Calculated properties

Compound & System & Theory & Remark & Arrhenius desorption activation energy of the intact molecule at 250 °C [eV] & lg(k$_{des}$/s⁻¹), molecular desorption, T = 150 °C & lg(k$_{des}$/s⁻¹), molecular desorption, T = 250 °C & lg(k$_{des}$/s⁻¹), molecular desorption, T = 350 °C \\
\hline
methylated amorphous SiO$_{2}$ with 2.8 × 10¹⁴ Si-CH$_{3}$/cm² and 1.4 × 10¹⁴ OH/cm² (SiOCH model) & bis(ethylcyclopentadienyl)ruthenium adsorbed on a full inhibitor layer of 1,3-diisopropylimidazol-2-ylidene (bound by IiPr + H* → C9H17N2*; 0.7 per nm²), lateral cell area: 1.45 nm² & transition-state theory on optB88-vdW//r2SCAN+rVV10 & not checked against measurements; one patch of a glass that a learned potential made; the slab may have a lower form; with estimated vibrations & 0.96 & 6.8 & 9.0 & 10.5 \\